Simulation summary

Formula; Space group; Case; Functional; Remark; Ionization energy [eV]
Ba5Sb4 (001) surface; #64; 4.5 Å film; LDA; -; 2.27
ordered Mg0.25Cd0.75S0.5Se0.5 (11-20) surface; #160; 10.5 Å film; HSE03; -; 6.25
N2SeZr2 (10-11) surface; #194; 9.2 Å film; r²SCAN; -; 5.90
LaO6ScY2 (010) surface; #8; 5.6 Å film; GGA-PBEsol; -; 4.09
MoO3Y (100) surface; #62; 11.8 Å film; r²SCAN; not the ground state; 3.33
CNSTl (010) surface; #57; 10.0 Å film; GGA-PBEsol; -; 5.62
RbHS (rubidium hydrosulfide); #11; (010) facet, 10.1 Å film; PBEsol+D3(BJ); -; 4.47
TaO2 (tantalum dioxide); #14; (010) facet, 9.6 Å film; GGA-PBEsol; -; 4.54
YbOBr; P4/nmm; sheet, 2 layers; r²SCAN+D3(BJ); 4f levels left out; 7.55
BrRhTe; #11; ultrathin sheet, 2 layers; HSE12s; -; 6.50
InGaO2; R-3m; (11-20) surface, 9.0 Å film; r²SCAN+D3(BJ)-ATM; -; 4.28
ordered Hg0.4Zn0.6Te (010) surface; #8; 4.4 Å film; GGA-PBEsol; -; 5.22
ordered Rb0.5K0.5ZnP (11-20) surface; #164; 10.1 Å film; r²SCAN+rVV10; -; 3.89
Al2Ga2NP3 (11-20) surface; #160; 3.7 Å film; LDA; -; 5.95
F4NiSr (010) surface; #36; 14.3 Å film; HSE06; not the ground state; 7.77
BeCN2 (110) surface; #122; 10.9 Å film; r²SCAN+D4; -; 6.82